DFT results

With GGA-PBEsol, we obtain for PbFe<sub>2</sub>TiO<sub>6</sub> [#146] (remark: doubtful) an orientationally averaged effective hole mass (harmonic average) of 4.029 m_e.

Calculations on Al<sub>2</sub>InGaO<sub>6</sub> [#146] (P = 2 GPa) with BLYP+D3 yield a calculated minimum direct band gap of 3.085 eV.